Simulation summary

When double perovskite Ca$_{2}$MgO$_{6}$Te is calculated with DFT-HSE06, the theoretical min. direct gap is 5.33 eV.
When Cu$_{2}$IrNa$_{2}$O$_{6}$ (space group C2/m, #12) is calculated with DFT-r2SCAN, the theoretical min. direct gap is 0.31 eV.
Experimentally, AlK2NaP2 (phase not stated) has a density of 2.1 g/cm³ (orthorhombic, X-ray density). We ran HSEsol on AlK$_{2}$NaP$_{2}$ (space group Ibam, #72) and found that its theoretical min. direct gap is 2.67 eV, its density ρ is 2.14 g/cc and its energy above the convex hull of competing phases is -59 meV atom⁻¹.
As measured, MgSiO3 (R-3) has a density of 3.81 g/cm³ (ilmenite type, from unit cell). As measured, MgSiO3 (enstatite, Pbca) has a band gap of 8.8 eV (300 K, normal-incidence specular reflectance). When akimotoite (magnesium metasilicate) is calculated with r2SCAN0, the theoretical min. direct gap is 9.86 eV, the density ρ is 3.89 g/cc and the energy above the convex hull of competing phases is 104 meV atom⁻¹.
We ran DFT-HSE06 on Er<sub>2</sub>CuO<sub>4</sub> (space group #139) (remark: 4f levels left out) and found that its theoretical min. direct gap is 3.31 eV.
When TlGeCl3 (space group R3m) is calculated with DFT-HSE06, the theoretical min. direct gap is 5.05 eV.
When HgZn4Te5 (space group I-4) is calculated with HSEsol, the theoretical min. direct gap is 1.72 eV, the theoretical band gap with SOC is 1.40 eV, the density ρ is 6.30 g/cc and the energy above the convex hull of competing phases is 3 meV atom⁻¹.
We ran HSEsol on CsO$_{5}$Ti$_{2}$Tl (space group Cm, #8) and found that its theoretical min. direct gap is 4.18 eV, its density ρ is 5.62 g/cc and its energy above the convex hull of competing phases is 35 meV atom⁻¹.
When Se$_{2}$SmTl (space group R$\bar{3}$m, #166) is calculated with DFT-PBE (remark: 4f levels left out), the theoretical min. direct gap is 1.85 eV.
We ran DFT-r2SCAN on PbTa2O6 (space group Cmm2) and found that its theoretical min. direct gap is 2.81 eV.
We ran DFT-PBE on BrI$_{3}$Li$_{4}$ (space group I$\bar{4}$2m, #121) and found that its theoretical min. direct gap is 4.32 eV.
When Cs3RbMo2O8 (space group P-3m1) is calculated with DFT-HSE06, the theoretical min. direct gap is 6.28 eV, the density ρ is 4.07 g/cc and the energy above the convex hull of competing phases is -1 meV atom⁻¹.
We ran DFT-HSE06 on AgScSe2 (space group P212121) and found that its theoretical min. direct gap is 1.60 eV.
We ran DFT-PBE on Cl$_{2}$CsLi (space group C2/c, #15) and found that its theoretical min. direct gap is 5.16 eV.
We ran DFT-PBE on AuK$_{3}$O$_{2}$ (space group P4$_{2}$/mnm, #136) and found that its theoretical min. direct gap is 2.18 eV.
We ran DFT-r2SCAN on AlF$_{6}$Fe (space group R$\bar{3}$, #148) and found that its theoretical min. direct gap is 3.18 eV.
We ran r2SCAN+rVV10 on AlH$_{6}$O$_{6}$Sc (space group Pc, #7) and found that its theoretical min. direct gap is 5.43 eV.
When AsBiCd$_{2}$O$_{6}$ (space group Cmc2$_{1}$, #36) is calculated with DFT-HSE06, the theoretical min. direct gap is 3.74 eV.
When Br$_{8}$HfTh (space group C2, #5) is calculated with DFT-HSE06, the theoretical min. direct gap is 3.18 eV.
When AsB$_{3}$S$_{2}$ (space group R3m, #160) is calculated with DFT-r2SCAN, the theoretical min. direct gap is 2.26 eV.
When BrCl$_{5}$Pd$_{3}$ (space group P$\bar{1}$, #2) is calculated with DFT-HSE06, the theoretical min. direct gap is 2.29 eV.
We ran DFT-HSE06 on MgN$_{2}$Se$_{2}$Zr$_{2}$ (space group R$\bar{3}$m, #166) and found that its theoretical min. direct gap is 2.91 eV.
We ran DFT-HSE06 on F$_{6}$HgLuRb (space group P$\bar{6}$, #174) and found that its theoretical min. direct gap is 5.31 eV.
We ran DFT-HSE06 on O$_{2}$PbPt (space group Imma, #74) and found that its theoretical min. direct gap is 1.05 eV, its density ρ is 11.72 g/cc and its energy above the convex hull of competing phases is -33 meV atom⁻¹.
As measured, BaZrO3 (Pm-3m) has a smallest direct gap of 5.3 eV (cubic perovskite, Γ-Γ). When cubic BaZrO3 (space group Pm-3m) is calculated with DFT-PBE, the theoretical min. direct gap is 3.40 eV.
We ran DFT-PBE on Cs2AgTaS4 (space group Fddd) and found that its theoretical min. direct gap is 2.65 eV.
When palladium dioxide (space group Pnnm, #58) is calculated with DFT-HSE06, the theoretical min. direct gap is 1.88 eV.
We ran DFT-HSE06 on Cl$_{6}$Cs$_{2}$HgPt (space group I4/mmm, #139) and found that its theoretical min. direct gap is 2.70 eV.
We ran DFT-HSE06 on BrCl$_{5}$Pt$_{3}$ (space group P1, #1) and found that its theoretical min. direct gap is 2.78 eV.
We ran DFT-HSE06 on Ag$_{3}$RbTe$_{2}$ (space group C2/m, #12) and found that its theoretical min. direct gap is 1.00 eV.
When NbMoO5Br (space group Cm) is calculated with DFT-HSE06, the theoretical min. direct gap is 2.81 eV.
When RhO2H (space group P213) is calculated with r2SCAN+D4, the theoretical min. direct gap is 1.44 eV.